Computed values

4H-SiC in P63mc, No. 186, vacancy-mediated Sn diffusion on the Si sublattice, path: the lowest for long-range travel within one plane, charge -2 | DFT-r2SCAN (remark: a rival form or path lies close; the supercell may bias an open shell's anisotropy; not checked against measurements) | lowest principal component of the activation elastic dipole tensor, transition state minus the orientation average of the ground state (positive if the crystal expands): -15.5 eV | ΔP2 (ΔP1 ≤ ΔP2 ≤ ΔP3), principal values of the saddle-point elastic dipole minus the orientation-averaged ground-state dipole, positive = expansive: -3.9 eV | highest principal value of the activation elastic dipole tensor (saddle point minus orientation-averaged ground state, positive for expansion): 14.4 eV